When Pd2HfO6 in C2/m is calculated with r2SCAN, the cell volume per atom is 12 Å³ per atom.
When AgScS2 in I4_1md is calculated with r2SCAN, the net spin moment is 0.0 μB per atom.
When Y2MnRh4B4 in Fmmm is calculated with r2SCAN, the E_form is -0.7 eV/atom.
When RbH2SeI in Pmma is calculated with r2SCAN+rVV10, the net spin moment is 0.0 μB per atom.
We ran r2SCAN+U on molybdenum(V) oxide in Pnna and found that its net spin moment is 0.0 μB per atom.
When Hf2Te5 in P21/m is calculated with r2SCAN+rVV10, the cell volume per atom is 30 Å³ per atom.
We ran r2SCAN on YNb3O6 in P1 and found that its E_form is -2.8 eV/atom.
When a (110)-oriented Ni3Pd2Cu surface in P4/mmm is calculated with r2SCAN, the work function Φ is 4.8 eV.
When NbV4Ga3 in Im-3m (double counting: fixed, bands: pbesol, kelvin: 600) is calculated with PBEsol+DMFT at 600 K with a fixed double counting, paramagnetic, the band gap of the paramagnetic state from DMFT is 0.0 eV, the m*/m_DFT from DMFT is 1.73, the γ_DMFT per f.u. is 50.8 mJ/(mol K²), the largest long-lived local moment along one axis in paramagnetic DMFT is 0.83 μB and the largest DMFT instantaneous on-site magnetic moment (z component) is 2.11 μB.
We ran HSE06 on Sr2La2O5 in Cmce and found that its E_form is -3.1 eV/atom.
When thallium antimony telluride in R-3m is calculated with r2SCAN+rVV10, the net spin moment is 0.0 μB per atom.
When Mg4V3O7 in R-3 is calculated with r2SCANh, the E_form is -2.8 eV/atom.
When a (0001)-oriented GdCo surface in R-3m is calculated with r2SCAN, the γ_surf is 0.7 J m-2.
We ran r2SCAN on La2PdIrO6 in Ima2 and found that its calculated E_gap is 0.0 eV.
When rubidium lead trichloride in R3m is calculated with r2SCAN+rVV10, the density is 2.70 g/cc and the cohesive energy is 3.19 eV/atom.
We ran HSEsol on rubidium hexachloroplumbate in Fm-3m and found that its calculated E_gap is 2.6 eV.
We ran r2SCAN on Mn2Fe3NiB3 in Fmmm (remark: the magnetic order is undecided) and found that its largest site-resolved magnetic moment is 2.69 μB, its magnetization is 0.00 T, its magnitude of the spin polarization at the Fermi level is 0.00 % and its FM stabilisation energy against the most favourable competing order is -1 meV per magnetic atom.
We ran r2SCAN+rVV10 on MoS3 in P-1 and found that its cell volume per atom is 18 Å³ per atom.
When Zr2Mn5Sn3 in P4/nmm is calculated with r2SCAN, the density is 7.19 g/cc, the ΔE vs. competing phases is 14 meV per atom, the cohesive energy is 4.00 eV/atom and the DOS at E_F is 0.49 per eV per atom.
We ran PBEsol on MnNbN in P4/nmm and found that its net spin moment is 0.0 μB per atom.
When Mo2SiO5 in R32 is calculated with r2SCAN, the net spin moment is 0.0 μB per atom.
We ran r2SCAN on Y4MnN5 in C2/m and found that its density is 5.92 g/cc and its cohesive energy is 6.05 eV/atom.
We ran an optimally tuned hybrid with spin-orbit coupling on Ga2TeSe2 in I4_1md and found that its calculated E_gap is 2.8 eV.
When a (100)-oriented Nb2VCrAs4 surface in P2/m is calculated with r2SCAN, the γ_surf is 1.2 J m-2.